Calculated properties

Formula & Symmetry & System & Theory & Remark & Result \\
\hline
Ge3Sb2SeTe5 & Cm & neutral Te vacancy (site 5 of 5), 33-atom cell & rVV10 & - & average DOS within approximately ±0.4 eV of the Fermi level 0.431 states/eV per atom \\
WReSSe3 & Pmn21 & 2D sheet, 1 ML & LDA & doubtful: it includes the strain energy of another functional's geometry & formation energy per atom -0.40 eV atom⁻¹ \\